Simulation summary

orthorhombic Ba2MnInO5 (Ima2, orthorhombic)
functional: r2SCAN+U
maximum local moment m_max: 3.30 μ_B
magnetisation μ_0M: 0.00 T
energy of the lowest non-ferromagnetic order relative to the ferromagnetic state: -40.2 meV per magnetic atom

PbCr2O4 (P2/c)
functional: r2SCAN+U
maximum local moment m_max: 2.43 μ_B
magnetisation μ_0M: 0.00 T
energy of the lowest non-ferromagnetic order relative to the ferromagnetic state: -18.4 meV per magnetic atom

monoclinic Bi2CuTiO6 (P2_1/c, monoclinic)
functional: r2SCAN+U
maximum local moment m_max: 0.56 μ_B
magnetisation μ_0M: 0.00 T
energy of the lowest non-ferromagnetic order relative to the ferromagnetic state: -119 meV per magnetic atom

hexagonal Ra2FeMoO6 (P6_3mc, hexagonal)
functional: r2SCAN meta-GGA
remark: the magnetic order is undecided
maximum local moment m_max: 3.60 μ_B
magnetisation μ_0M: 0.33 T
energy of the lowest non-ferromagnetic order relative to the ferromagnetic state: 1 meV per magnetic atom